Relaxed structures from a DFT study of these cases:
- an N vacancy with added F near the interface of Si3N4 on the polar faces of GaN
- an N vacancy near the interface of Si3N4 on the polar faces of GaN

They can include metastable forms and reference structures, such as a clean host or a free molecule. Learned potentials proposed many of the starting structures, and made any amorphous part.

A periodic cell (FGa75H21N145Si50), relaxed in r2SCAN:
292
Lattice="11.4786 0 0 -0.4415 11.4701 0 -0.2932 -0.2245 23.9293" pbc="T T T"
H 7.293 10.462 0.013
N 10.113 1.233 0.385
N 0.081 6.587 0.524
N 6.739 2.052 0.632
N 9.225 4.423 0.645
N 0.892 3.474 0.717
N 1.749 0.462 0.774
N 6.246 5.078 0.834
N 2.197 8.831 0.829
N 10.583 9.659 0.762
N 4.31 11.038 0.822
N 3.144 5.763 0.862
N 8.371 7.426 0.921
N 5.307 8.105 0.916
N 4.164 2.675 1.011
N 7.425 10.482 1.012
Ga 8.732 2.526 1.057
Ga 0.399 1.659 1.274
Ga 11.052 4.795 1.302
Ga 1.829 6.987 1.342
Ga 10.212 7.847 1.327
Ga 0.896 10.203 1.346
Ga 9.261 10.995 1.304
Ga 2.754 4.013 1.355
Ga 4.814 6.304 1.441
Ga 6.49 0.285 1.469
Ga 3.42 0.923 1.464
Ga 7.971 5.638 1.476
Ga 7.042 8.665 1.54
Ga 3.929 9.306 1.537
Ga 5.818 3.394 1.735
N 8.765 2.495 3.151
N 0.372 1.733 3.278
N 2.632 3.984 3.346
N 11.018 4.798 3.255
N 1.732 7.076 3.332
N 10.159 7.851 3.293
N 0.852 10.131 3.327
N 9.246 10.935 3.284
N 6.549 0.233 3.397
N 3.492 0.947 3.422
N 7.936 5.579 3.395
N 4.86 6.327 3.409
N 3.933 9.362 3.442
N 7.035 8.633 3.452
N 5.741 3.307 3.578
Ga 10.104 1.251 3.931
Ga 0.856 3.497 3.938
Ga 9.256 4.252 3.921
Ga 1.694 0.453 3.976
Ga 7.076 1.988 4.038
Ga 3.06 5.788 3.962
Ga -0.018 6.572 3.973
Ga 8.405 7.367 4.014
Ga 2.136 8.852 4.015
Ga 10.57 9.652 3.955
Ga 7.484 10.44 4
Ga 3.92 2.731 4.053
Ga 6.177 5.112 4.108
Ga 5.266 8.097 4.072
Ga 4.355 11.161 4.07
N 1.703 0.457 5.949
N 10.107 1.232 5.912
N 0.84 3.506 5.91
N 9.24 4.263 5.891
N 3.047 5.799 5.935
N -0.047 6.572 5.929
N 10.551 9.651 5.917
N 7.039 1.979 5.975
N 3.924 2.743 5.995
N 6.149 5.057 6.021
N 8.37 7.355 5.954
N 5.25 8.101 6.002
N 2.143 8.872 5.963
N 7.469 10.42 5.95
N 4.364 11.162 6.007
Ga 6.577 0.2 6.623
Ga 3.459 0.966 6.627
Ga 0.395 1.735 6.599
Ga 8.799 2.495 6.594
Ga 5.696 3.251 6.605
Ga 2.592 4.024 6.598
Ga 11.006 4.778 6.561
Ga 7.933 5.559 6.57
Ga 4.795 6.311 6.619
Ga 1.728 7.076 6.578
Ga 10.134 7.879 6.586
Ga 7.028 8.629 6.582
Ga 3.907 9.371 6.613
Ga 0.825 10.152 6.615
Ga 9.237 10.918 6.59
N 8.774 2.496 8.541
N 11.005 4.785 8.519
N 7.902 5.564 8.503
N 1.726 7.083 8.523
N 10.124 7.904 8.537
N 7.007 8.628 8.522
N 6.556 0.19 8.573
N 3.454 0.966 8.578
N 0.396 1.727 8.577
N 5.678 3.236 8.552
N 2.585 4.016 8.556
N 4.794 6.289 8.559
N 3.898 9.356 8.55
N 0.826 10.148 8.583
N 9.223 10.91 8.555
Ga 9.224 4.299 9.129
Ga -0.045 6.595 9.128
Ga 8.349 7.356 9.118
Ga 5.241 8.083 9.146
Ga 10.099 1.223 9.195
Ga 7.003 1.977 9.195
Ga 3.906 2.75 9.222
Ga 0.841 3.51 9.236
Ga 6.142 5.018 9.158
Ga 3.017 5.797 9.205
Ga 2.139 8.855 9.217
Ga 7.455 10.396 9.194
Ga 4.322 11.138 9.185
Ga 1.713 0.442 9.277
Ga 10.554 9.679 9.277
N 9.201 4.335 11.048
N -0.062 6.629 11.048
N 8.342 7.376 11.031
N 10.064 1.235 11.134
N 6.143 4.98 11.108
N 3 5.794 11.149
N 5.239 8.041 11.079
N 4.274 11.088 11.117
N 6.991 1.955 11.161
N 3.896 2.754 11.176
N 0.827 3.52 11.234
N 2.14 8.828 11.173
N 7.425 10.391 11.161
N 1.716 0.424 11.256
N 10.552 9.74 11.309
Ga 6.47 0.151 11.728
Ga 8.773 2.559 11.695
Ga 10.961 4.862 11.653
Ga 7.872 5.62 11.709
Ga 4.794 6.241 11.71
Ga 10.089 7.894 11.726
Ga 6.991 8.582 11.703
Ga 5.667 3.214 11.786
Ga 1.67 7.047 11.815
Ga 3.924 9.276 11.754
Ga 3.485 0.96 11.868
Ga 0.352 1.704 11.851
Ga 2.6 4.044 11.934
Ga 9.122 10.994 11.873
Ga 0.926 10.101 12.007
H 3.733 1.112 13.449
H 0.217 1.502 13.388
N 8.924 2.943 13.544
N 6.076 -0.012 13.559
N 10.779 5.193 13.58
N 8.067 5.769 13.624
N 4.993 6.081 13.608
N 9.977 7.815 13.621
N 6.956 8.269 13.588
N 1.383 7.126 13.732
N 4.038 8.668 13.739
N 2.936 4.248 13.813
N 8.997 -0.017 13.933
N 5.559 3.122 13.879
H -0.029 4.53 14.007
N 1.558 9.818 13.953
H 6.53 3.367 14.11
Si 9.133 4.565 14.075
Si 8.378 7.413 14.141
H 4.248 9.604 14.124
Si 5.469 7.594 14.193
Si -0.237 6.831 14.256
H 0.428 2.647 14.444
Si 4.537 4.632 14.375
Si 2.362 8.332 14.484
H 9.3 10.96 14.483
Si 5.569 1.316 14.594
Si 6.933 11.164 14.631
Si 8.808 1.706 14.706
N 0.528 3.388 15.142
Si 0.885 10.596 15.25
N 7.233 1.364 15.291
Si 2.152 3.881 15.28
N 1.506 0.8 15.544
N 10.655 10.632 15.649
N 9.18 4.315 15.74
N 8.435 7.853 15.843
N 4.623 0.444 15.925
N 10.077 1.824 15.887
N 3.332 2.714 15.886
N 5.652 7.635 15.902
N 6.557 10.164 15.941
N -0.41 6.78 16
N 4.679 4.805 16.111
Si 10.592 3.446 16.165
N 2.769 8.036 16.171
Si -0.132 0.789 16.268
Si 2.993 1.157 16.343
H 9.026 5.106 16.352
N 1.928 5.238 16.398
Si 6.998 8.569 16.436
Si 9.777 7.576 16.873
Si 4.333 7.907 16.904
N 1.264 10.015 16.891
Si 5.228 10.846 16.936
Si 4.5 3.321 17.016
H 6.373 2.032 17.124
Si 0.475 5.745 17.146
Si 3.409 5.362 17.225
Si -0.391 10.181 17.275
N 4.211 9.556 17.549
N 11.049 4.203 17.601
Si 2.476 9.163 17.627
N 5.643 2.341 17.77
H 6.769 6.04 17.806
N 10.275 8.9 17.91
N -0.177 0.296 17.981
N 2.595 1.307 18.019
N 9.364 6.426 18.057
N 4.022 6.677 18.104
N 7.016 8.732 18.145
N 6.766 0.092 18.207
N 3.452 3.971 18.232
H 1.953 0.609 18.369
H 8.65 2.156 18.544
N 0.578 6.753 18.576
Si 7.889 5.992 18.758
Si 7.295 10.32 18.875
N 9.568 2.191 18.977
Si 2.668 2.699 19.031
Si 9.996 3.872 19.018
Si 5.855 1.257 19.206
Si 10.252 0.665 19.334
N 8.303 4.427 19.299
Si 10.532 6.504 19.342
N 2.062 8.883 19.37
N 8.904 10.634 19.423
Si 10.063 9.286 19.607
Si 6.434 8.086 19.708
Si 4.215 6.24 19.831
Si 1.565 7.282 19.947
N 4.878 -0.053 20.033
N 1.266 3.007 20.019
N 10.874 4.966 20.035
N 5.354 4.894 20.218
N 7.471 6.852 20.215
N 3.789 2.334 20.263
N 2.506 5.85 20.259
N 9.874 7.763 20.292
N 4.829 7.884 20.275
N 6.561 9.713 20.311
N 6.423 2.471 20.403
Si 7.107 4.073 20.453
Si 1.06 4.652 20.566
N -0.086 9.917 20.559
Si 1.647 10.118 20.652
N 2.058 0.4 20.829
Si 4.707 9.687 20.808
Si 4.933 3.354 20.856
Si 3.73 0.794 20.975
N 10.791 0.889 21.023
H -0.491 10.725 21.055
Si 0.852 1.653 21.151
Si 8.683 7.328 21.451
H 0.097 8.174 21.535
N 0.678 7.336 21.561
N 3.072 9.861 21.727
Si 7.187 9.978 21.92
H 7.409 0.772 22
N 8.227 0.166 22.113
N 7.344 4.576 22.128
N 9.535 2.929 22.27
N 0.713 4.739 22.267
N 9.567 6.026 22.349
N 8.177 8.678 22.323
Si 9.591 1.278 22.351
N 5.48 9.941 22.435
N 4.331 0.864 22.589
N 4.935 3.529 22.559
Si -0.166 6.168 22.633
H 5.305 6.185 22.665
Si 8.921 4.393 22.761
F 2.504 3.063 22.876
Si 0.885 3.182 22.928
Si 5.882 4.868 22.99
Si 4.061 10.684 23.002
Si 4.863 2.149 23.522
H 1.986 8.608 23.737
H 10.217 9.42 23.67
H 8.024 7.359 23.835
H 5.033 7.949 23.826

A periodic cell (FGa75H21N145Si50), relaxed in r2SCAN:
292
Lattice="11.4786 0 0 -0.4415 11.4701 0 -0.2932 -0.2245 23.9293" pbc="T T T"
H 7.284 10.438 0.033
N 6.628 2.101 0.637
N -0.032 6.752 0.635
N 0.782 3.515 0.675
N 9.183 4.476 0.659
N 6.189 5.096 0.814
N 4.267 11.087 0.797
N 1.669 0.537 0.887
N 9.966 1.34 0.931
N 4.02 2.75 0.915
N 3.057 5.831 0.865
N 8.299 7.484 0.944
N 5.235 8.144 0.91
N 2.122 8.91 0.858
N 10.487 9.757 0.859
N 7.365 10.512 1.036
Ga 8.657 2.585 1.251
Ga 2.614 4.073 1.291
Ga 0.29 1.714 1.381
Ga 10.99 4.886 1.375
Ga 4.744 6.337 1.425
Ga 1.764 7.072 1.387
Ga 10.116 7.965 1.426
Ga 0.81 10.277 1.4
Ga 6.441 0.327 1.47
Ga 3.355 0.979 1.467
Ga 7.905 5.688 1.485
Ga 3.866 9.366 1.535
Ga 9.172 11.074 1.469
Ga 6.961 8.711 1.568
Ga 5.689 3.428 1.723
N 8.663 2.596 3.3
N 2.559 4.03 3.318
N 10.96 4.854 3.304
N 6.503 0.278 3.409
N 3.458 0.994 3.43
N 0.339 1.792 3.389
N 7.877 5.633 3.403
N 4.806 6.363 3.397
N 1.682 7.126 3.366
N 10.092 7.905 3.368
N 3.884 9.408 3.444
N 0.794 10.172 3.383
N 9.174 10.953 3.43
N 6.969 8.673 3.476
N 5.652 3.349 3.567
Ga 1.656 0.5 4.004
Ga 10.042 1.307 3.956
Ga 0.809 3.548 3.987
Ga 9.192 4.324 3.991
Ga 3.008 5.819 3.957
Ga -0.068 6.628 4.011
Ga 8.337 7.415 4.048
Ga 2.091 8.903 4.041
Ga 10.52 9.699 4.035
Ga 6.985 2.038 4.082
Ga 3.842 2.781 4.057
Ga 6.118 5.146 4.105
Ga 5.204 8.13 4.078
Ga 7.415 10.475 4.057
Ga 4.313 11.206 4.079
N 9.207 4.312 5.945
N 3.015 5.823 5.937
N 1.677 0.483 5.982
N 10.069 1.268 5.954
N 6.986 2.01 6.012
N 3.88 2.775 6.002
N 0.807 3.548 5.952
N 6.114 5.084 6.021
N -0.079 6.606 5.962
N 8.332 7.385 5.984
N 5.213 8.124 6.009
N 2.115 8.9 5.988
N 10.524 9.678 5.984
N 7.421 10.444 5.999
N 4.328 11.189 6.019
Ga 6.535 0.227 6.648
Ga 3.428 0.994 6.64
Ga 0.363 1.763 6.611
Ga 8.76 2.527 6.608
Ga 5.649 3.283 6.618
Ga 2.561 4.055 6.619
Ga 10.977 4.814 6.595
Ga 7.89 5.593 6.596
Ga 4.761 6.335 6.624
Ga 1.702 7.101 6.589
Ga 10.1 7.905 6.619
Ga 6.987 8.651 6.606
Ga 3.88 9.396 6.623
Ga 0.803 10.18 6.646
Ga 9.201 10.951 6.61
N 10.993 4.8 8.546
N 7.882 5.58 8.524
N 1.715 7.091 8.534
N 6.993 8.631 8.542
N 6.538 0.2 8.595
N 3.443 0.979 8.593
N 0.387 1.74 8.595
N 8.756 2.511 8.555
N 5.657 3.254 8.562
N 2.574 4.031 8.573
N 4.78 6.302 8.565
N 10.109 7.911 8.566
N 3.892 9.364 8.56
N 0.82 10.159 8.613
N 9.212 10.92 8.574
Ga 9.208 4.313 9.134
Ga -0.053 6.606 9.145
Ga 8.337 7.365 9.143
Ga 10.087 1.235 9.192
Ga 6.986 1.991 9.191
Ga 3.892 2.761 9.231
Ga 0.83 3.52 9.245
Ga 6.127 5.031 9.168
Ga 3.009 5.808 9.212
Ga 5.232 8.092 9.16
Ga 2.136 8.859 9.222
Ga 7.446 10.4 9.194
Ga 4.307 11.145 9.191
Ga 1.704 0.456 9.291
Ga 10.544 9.687 9.288
N 10.07 1.231 11.129
N 9.206 4.335 11.051
N 6.151 4.976 11.115
N -0.053 6.623 11.064
N 8.355 7.368 11.056
N 5.256 8.034 11.093
N 4.278 11.079 11.121
N 6.993 1.951 11.151
N 3.902 2.75 11.182
N 0.836 3.518 11.243
N 3.013 5.79 11.155
N 2.161 8.809 11.171
N 7.443 10.374 11.152
N 1.727 0.423 11.279
N 10.565 9.729 11.322
Ga 6.491 0.137 11.69
Ga 8.775 2.554 11.669
Ga 10.966 4.854 11.652
Ga 7.88 5.609 11.722
Ga 4.805 6.235 11.716
Ga 10.104 7.886 11.745
Ga 7.008 8.575 11.719
Ga 0.352 1.703 11.848
Ga 5.677 3.209 11.778
Ga 1.681 7.034 11.815
Ga 3.94 9.267 11.763
Ga 3.503 0.956 11.869
Ga 2.611 4.041 11.931
Ga 9.136 10.985 11.86
Ga 0.949 10.083 11.986
H 3.83 1.112 13.444
H 0.186 1.522 13.384
N 6.143 -0.061 13.515
N 8.925 2.923 13.516
N 10.802 5.152 13.588
N 8.094 5.735 13.639
N 5.036 6.052 13.61
N 10.018 7.772 13.642
N 7.004 8.24 13.608
N 1.419 7.063 13.741
N 4.092 8.617 13.749
N 2.974 4.238 13.803
N 9.042 -0.062 13.886
N 5.607 3.096 13.868
N 1.658 9.743 13.895
H 0.001 4.49 13.993
H 6.58 3.351 14.082
Si 9.156 4.524 14.078
H 4.28 9.555 14.137
Si 8.42 7.37 14.155
Si 5.517 7.556 14.204
Si -0.199 6.781 14.269
H 0.473 2.647 14.41
Si 4.577 4.604 14.37
H 9.363 10.92 14.419
Si 5.644 1.276 14.528
Si 2.421 8.258 14.471
Si 8.85 1.66 14.643
Si 6.988 11.105 14.594
N 0.586 3.346 15.15
Si 0.974 10.523 15.166
N 7.291 1.311 15.254
Si 2.203 3.859 15.267
N 1.611 0.733 15.395
N 10.736 10.575 15.496
N 9.215 4.258 15.748
N 4.712 0.394 15.823
N 10.148 1.781 15.774
N 3.384 2.677 15.836
N 5.694 7.579 15.918
N 8.477 7.774 15.867
N 6.611 10.107 15.909
N -0.363 6.715 16.018
Si -0.037 0.749 16.069
N 4.712 4.782 16.11
Si 3.105 1.083 16.189
Si 10.637 3.395 16.153
N 2.813 7.967 16.169
H 9.061 5.053 16.355
N 1.972 5.201 16.4
Si 7.043 8.516 16.433
N 1.3 9.958 16.823
Si 9.83 7.508 16.89
Si 4.373 7.857 16.914
Si 5.271 10.805 16.877
H 6.418 2.002 17.04
Si 4.536 3.28 16.978
Si -0.364 10.149 17.145
Si 3.444 5.314 17.24
Si 0.531 5.694 17.165
N 4.242 9.527 17.513
N -0.378 4.154 17.599
Si 2.505 9.116 17.588
N 5.713 2.325 17.708
N -0.12 0.295 17.766
N 10.33 8.879 17.846
N 2.838 1.108 17.873
H 6.845 6.01 17.86
N 6.804 0.068 18.132
H 8.636 2.26 18.051
N 9.445 6.369 18.108
N 4.038 6.634 18.139
N 7.057 8.707 18.138
H 2.234 0.378 18.22
N 3.456 3.886 18.196
N 0.641 6.683 18.617
N 9.434 2.196 18.676
Si 7.957 5.994 18.823
Si 7.344 10.316 18.808
Si 2.654 2.519 18.858
Si 10.231 0.716 18.985
Si 10.035 3.827 18.991
Si 5.919 1.238 19.133
N 2.103 8.833 19.343
N 8.964 10.657 19.275
N 8.381 4.441 19.398
Si 10.617 6.418 19.41
Si 10.118 9.292 19.533
Si 6.486 8.117 19.717
Si 4.269 6.27 19.874
N 4.964 -0.017 20.002
Si 1.601 7.258 19.984
N 11.023 4.816 20.091
N 3.716 2.354 20.221
N 5.404 4.901 20.204
N 7.508 6.882 20.256
N 9.931 7.765 20.26
N 4.887 7.922 20.283
N 6.636 9.762 20.281
Si 1.092 1.718 20.42
N 6.388 2.466 20.351
Si 7.106 4.038 20.442
N 2.568 5.851 20.415
N 10.922 1.221 20.47
N -0.052 9.972 20.467
N 2.15 0.333 20.643
Si 1.709 10.087 20.582
Si 4.886 3.362 20.791
Si 4.79 9.764 20.793
Si 3.772 0.799 20.915
H -0.408 10.805 20.928
Si 1.176 4.669 20.955
Si 8.719 7.431 21.44
H 0.13 8.326 21.463
N 1.282 2.984 21.561
N 0.675 7.474 21.588
N 3.151 9.887 21.69
N 8.43 0.349 21.928
H 7.632 0.987 21.855
Si 9.927 1.286 21.95
Si 7.295 10.135 21.864
N 7.413 4.362 22.151
N 8.278 8.828 22.273
N 10.024 3.01 22.44
N 9.529 6.11 22.369
N 5.576 10.112 22.402
N 4.843 3.577 22.505
N 0.655 5.052 22.544
N 4.275 0.91 22.551
H 5.541 6.191 22.585
F 10.997 0.404 22.769
Si 8.983 4.433 22.806
Si -0.24 6.43 22.758
Si 0.241 3.433 22.88
Si 5.922 4.82 22.974
Si 4.088 10.743 22.981
Si 4.786 2.194 23.492
H 4.974 7.981 23.82
H 1.9 8.684 23.766
H 10.089 9.554 23.77
H 7.99 7.399 23.859

A periodic cell (FGa75H21N145Si50, charge +2), relaxed in r2SCAN:
292
Lattice="11.4786 0 0 -0.4415 11.4701 0 -0.2932 -0.2245 23.9293" pbc="T T T"
H 7.186 10.41 0.007
N 10.085 1.237 0.383
N 0.057 6.614 0.545
N 6.662 2.061 0.627
N 9.179 4.43 0.664
N 1.685 0.475 0.774
N 0.765 3.525 0.765
N 6.205 5.065 0.811
N 3.093 5.788 0.82
N 2.158 8.854 0.83
N 10.544 9.67 0.764
N 4.271 11.05 0.798
N 4.039 2.702 0.907
N 8.332 7.427 0.919
N 5.269 8.11 0.896
N 7.378 10.483 0.995
Ga 8.653 2.533 1.145
Ga 2.665 4.056 1.329
Ga 10.168 7.873 1.35
Ga 9.211 10.975 1.314
Ga 3.365 0.93 1.45
Ga 0.369 1.665 1.352
Ga 10.971 4.878 1.427
Ga 4.767 6.31 1.421
Ga 1.805 7.018 1.374
Ga 0.854 10.213 1.365
Ga 6.442 0.284 1.471
Ga 7.903 5.65 1.497
Ga 3.894 9.318 1.532
Ga 6.997 8.665 1.552
Ga 5.708 3.401 1.713
N 8.723 2.505 3.159
N 0.331 1.747 3.306
N 2.58 3.996 3.318
N 10.967 4.826 3.322
N 1.698 7.087 3.342
N 10.121 7.863 3.301
N 0.817 10.142 3.334
N 9.207 10.947 3.277
N 6.513 0.24 3.389
N 3.456 0.96 3.4
N 7.891 5.586 3.399
N 4.819 6.332 3.386
N 3.902 9.373 3.432
N 5.68 3.311 3.55
N 7 8.638 3.452
Ga 1.668 0.457 3.997
Ga 10.064 1.251 3.959
Ga 7.016 1.996 4.041
Ga 0.822 3.513 3.972
Ga 9.202 4.268 3.964
Ga 3.025 5.795 3.973
Ga -0.048 6.607 4.016
Ga 8.367 7.377 4.031
Ga 2.109 8.867 4.029
Ga 10.536 9.665 3.972
Ga 7.444 10.446 4.01
Ga 3.865 2.742 4.056
Ga 6.126 5.115 4.107
Ga 5.228 8.101 4.075
Ga 4.319 11.171 4.072
N 10.079 1.24 5.919
N 0.814 3.515 5.924
N 9.21 4.27 5.908
N 3.021 5.804 5.934
N 10.525 9.661 5.923
N 1.679 0.465 5.955
N 7.009 1.99 5.968
N 3.892 2.751 5.989
N 6.12 5.061 6.013
N -0.07 6.586 5.952
N 8.345 7.361 5.96
N 5.224 8.106 5.997
N 2.12 8.881 5.967
N 7.444 10.428 5.95
N 4.337 11.171 6.002
Ga 6.551 0.208 6.627
Ga 3.436 0.973 6.638
Ga 0.371 1.741 6.615
Ga 8.768 2.5 6.609
Ga 5.665 3.258 6.612
Ga 2.569 4.032 6.615
Ga 10.98 4.789 6.581
Ga 7.901 5.568 6.584
Ga 4.771 6.318 6.627
Ga 1.71 7.086 6.594
Ga 10.107 7.891 6.606
Ga 7.001 8.635 6.59
Ga 3.886 9.379 6.62
Ga 0.803 10.159 6.629
Ga 9.21 10.924 6.604
N 8.759 2.5 8.546
N 10.991 4.79 8.529
N 7.887 5.57 8.509
N 1.716 7.09 8.531
N 10.11 7.91 8.548
N 6.995 8.631 8.525
N 6.543 0.195 8.573
N 3.442 0.971 8.583
N 0.384 1.731 8.585
N 5.664 3.24 8.552
N 2.573 4.022 8.563
N 4.782 6.295 8.561
N 3.888 9.361 8.553
N 0.815 10.154 8.592
N 9.212 10.915 8.56
Ga 9.209 4.303 9.139
Ga -0.056 6.602 9.138
Ga 8.336 7.361 9.13
Ga 10.086 1.228 9.203
Ga 6.99 1.981 9.2
Ga 3.894 2.754 9.229
Ga 0.829 3.515 9.245
Ga 6.129 5.023 9.164
Ga 3.007 5.803 9.212
Ga 5.231 8.089 9.153
Ga 2.13 8.861 9.226
Ga 7.444 10.4 9.197
Ga 4.311 11.143 9.189
Ga 1.703 0.448 9.289
Ga 10.543 9.685 9.286
N 8.344 7.377 11.041
N 10.065 1.239 11.139
N 9.199 4.336 11.057
N 6.142 4.983 11.111
N -0.061 6.632 11.056
N 5.244 8.045 11.085
N 4.274 11.091 11.121
N 6.992 1.956 11.163
N 3.896 2.756 11.18
N 0.826 3.523 11.241
N 3.002 5.797 11.153
N 2.143 8.831 11.181
N 7.43 10.391 11.16
N 1.719 0.43 11.273
N 10.554 9.742 11.316
Ga 6.476 0.149 11.72
Ga 8.773 2.559 11.701
Ga 10.961 4.865 11.654
Ga 7.871 5.62 11.716
Ga 4.796 6.246 11.709
Ga 10.092 7.896 11.733
Ga 6.997 8.585 11.71
Ga 5.67 3.216 11.781
Ga 1.673 7.048 11.816
Ga 3.929 9.279 11.757
Ga 3.493 0.964 11.869
Ga 0.35 1.709 11.859
Ga 2.602 4.048 11.931
Ga 9.126 10.996 11.871
Ga 0.927 10.103 12.007
H 0.209 1.51 13.398
H 3.801 1.125 13.459
N 6.097 -0.036 13.551
N 8.94 2.937 13.555
N 10.793 5.189 13.586
N 8.08 5.765 13.632
N 5.009 6.083 13.606
N 9.998 7.811 13.632
N 6.979 8.271 13.601
N 1.404 7.116 13.741
N 2.956 4.245 13.81
N 4.057 8.664 13.75
N 9.019 -0.023 13.936
N 5.58 3.118 13.873
H -0.012 4.526 13.998
N 1.577 9.809 13.964
H 6.553 3.361 14.098
Si 9.146 4.56 14.078
Si 8.4 7.406 14.143
H 4.267 9.603 14.126
Si 5.491 7.591 14.193
Si -0.217 6.824 14.257
H 0.443 2.65 14.437
Si 4.562 4.628 14.359
Si 2.384 8.323 14.481
H 9.319 10.95 14.477
Si 5.581 1.302 14.563
Si 6.954 11.149 14.621
Si 8.821 1.695 14.708
N 0.552 3.377 15.151
N 7.243 1.348 15.284
Si 2.177 3.873 15.271
Si 0.91 10.593 15.255
N 1.529 0.799 15.54
N 9.202 4.316 15.748
N 10.68 10.632 15.672
N 4.649 0.429 15.916
N 10.086 1.818 15.909
N 3.365 2.713 15.881
N 5.684 7.617 15.909
N 8.468 7.837 15.856
N 6.585 10.146 15.935
N -0.378 6.768 16.012
N 4.715 4.806 16.1
Si 10.61 3.441 16.158
N 2.797 8.023 16.181
Si -0.105 0.795 16.265
Si 3.031 1.151 16.313
H 9.052 5.113 16.352
N 1.959 5.219 16.409
Si 7.029 8.553 16.433
Si 9.813 7.566 16.879
Si 4.37 7.898 16.905
N 1.3 10.03 16.91
Si 5.258 10.831 16.911
Si 4.55 3.317 16.99
H 6.41 2.015 17.072
Si 0.507 5.73 17.141
Si 3.451 5.359 17.208
Si -0.355 10.183 17.286
N 11.074 4.181 17.608
Si 2.513 9.148 17.602
N 4.249 9.546 17.554
N 5.701 2.335 17.742
H 6.795 6.046 17.845
N 10.322 8.892 17.924
N -0.15 0.305 18.003
N 2.648 1.309 17.993
N 9.403 6.422 18.08
N 4.053 6.666 18.113
N 6.835 0.078 18.179
N 3.515 3.973 18.228
N 7.064 8.714 18.152
H 2.078 0.565 18.366
H 8.73 2.147 18.478
N 0.613 6.714 18.593
Si 7.929 5.998 18.78
Si 7.341 10.304 18.861
Si 2.729 2.7 18.983
Si 10.032 3.866 19.011
N 9.569 2.183 19.056
Si 5.93 1.238 19.153
Si 10.26 0.647 19.333
N 8.345 4.424 19.306
Si 10.57 6.481 19.358
N 2.107 8.834 19.354
N 8.946 10.616 19.454
Si 10.112 9.268 19.611
Si 6.48 8.084 19.717
Si 4.267 6.233 19.823
Si 1.611 7.243 19.935
N 4.951 -0.054 19.996
N 1.308 2.979 20.014
N 10.916 4.933 20.066
N 5.421 4.879 20.211
N 3.783 2.34 20.269
N 2.547 5.81 20.28
N 7.511 6.849 20.254
N 9.926 7.749 20.309
N 4.876 7.878 20.285
N 6.606 9.721 20.311
N 6.44 2.443 20.384
Si 7.128 4.04 20.415
Si 1.112 4.636 20.588
N -0.031 9.882 20.576
Si 1.712 10.037 20.61
N 2.145 0.32 20.665
Si 4.951 3.343 20.828
Si 4.764 9.694 20.795
Si 3.797 0.775 20.908
Si 0.967 1.509 20.856
N 10.866 0.918 21.053
H -0.427 10.639 21.134
Si 8.719 7.374 21.457
H 0.163 8.184 21.527
N 0.731 7.337 21.571
N 3.121 9.849 21.703
H 7.493 0.88 21.822
Si 7.233 10.036 21.911
N 8.279 0.268 22.069
N 7.424 4.368 22.141
N 0.776 4.752 22.312
N 8.243 8.747 22.316
Si 9.694 1.23 22.45
N 9.595 6.046 22.366
N 5.524 10.006 22.423
F 1.179 2.121 22.487
N 10.018 3.026 22.469
N 4.868 3.548 22.528
N 4.284 0.868 22.551
H 5.531 6.175 22.588
Si -0.122 6.226 22.66
Si 8.971 4.458 22.82
Si 0.141 3.391 23.036
Si 5.93 4.812 22.975
Si 4.067 10.693 22.985
Si 4.811 2.153 23.488
H 1.945 8.619 23.739
H 10.17 9.417 23.672
H 7.986 7.356 23.835
H 5 7.952 23.806
